formula; space group; method; shear modulus (Hill average) [GPa]; Young's modulus (Hill average) [GPa]; elastic constant C11 [GPa]; elastic constant C12 [GPa]; elastic constant C13 [GPa]
rhombohedral NaTaO2; R3m; PBEsol; 102.4; 253.7; 407.1; 107.6; 47.53